DFT results

At the r2SCAN+rVV10 level, nitrogen-site carbon (C_N) (next to 1 Ge and 3 Zn) in ZnGeN2 (P3m1, trigonal) (1 in 18) (remark: doubtful: it includes the strain energy of another functional's geometry) shows a substitution energy of 3.08 eV. At the PET-OMAD-S (machine-learned potential) level, selenium-site arsenic (As_Se) (site 6 of 7) in Pt5S3Se7 (P3m1, trigonal) (1 in 21) (remark: doubtful: it includes the strain energy of another functional's geometry) shows a substitution energy of 0.29 eV. At the MACE-MPA-0 (machine-learned potential) level, bismuth-site lead (Pb_Bi) in a sheet of BiSbTe3 (1 in 4) shows a substitution energy of -0.06 eV. According to SevenNet-l3i5 (machine-learned potential), iridium-site ruthenium (Ru_Ir) in IrCo3GeSi3 (R3, rhombohedral) (1 in 4) has a substitution energy of 0.08 eV. At the MACE-MPA-0 (machine-learned potential) level, indium-site lead (Pb_In) in a sheet of InGaSSe (1 in 9) shows a substitution energy of 0.81 eV. At the MACE-MPA-0 (machine-learned potential) level, oxygen-site nitrogen (N_O) (6-fold site) in RbNaH2O2 (Pm, monoclinic) (1 in 12) shows a substitution energy of 4.93 eV. According to GGA-PBE, lithium-site manganese (Mn_Li) in rock-salt LiH (1 in 27) has a substitution energy of 1.67 eV. According to r²SCAN, Ag substituting for Pd in PdPb2 (I4/mcm) (1 in 8) (remark: doubtful: it includes the strain energy of another functional's geometry) has a substitution energy of 0.66 eV. According to DFT-LDA, chromium-site niobium (Nb_Cr) in CrCo2Si Heusler alloy (1 in 8) (remark: doubtful: it includes the strain energy of another functional's geometry) has a substitution energy of -0.05 eV. At the rev-vdW-DF2 level, S substituting for As (next to 2 Cd and 2 Sb) in Cd2SbTaAs4 (Pmm2) (1 in 16) (remark: doubtful: it includes the strain energy of another functional's geometry) shows a substitution energy of -0.69 eV. According to rev-vdW-DF2, molybdenum-site rhenium (Re_Mo) in titanium molybdenum sulfide (TiMoS4) (P-6m2, hexagonal) (1 in 4) has a substitution energy of 1.36 eV. According to MACE-MPA-0 (machine-learned potential), tantalum-site niobium (Nb_Ta) in Ta-Ru-Al compound TaRu2Al (P4/mmm, tetragonal) (1 in 8) has a substitution energy of 0.40 eV.